Calculated properties

orthorhombic Cs3Cl2Br [Immm]
functional: DFT-PBEsol
longest distance from Br to its first shell of neighbours: 3.575 Å